crystal  symmetry  system  theory  surface energy [J/m2]
YTe$_{2}$  #129  (112) surface plane  r2SCAN+rVV10  0.54